DFT results

formula; symmetry; system; theory; heat of formation [eV per atom]
Mo2NbTaS8; Pm, monoclinic; superlattice period 1 + 1; rVV10; -1.1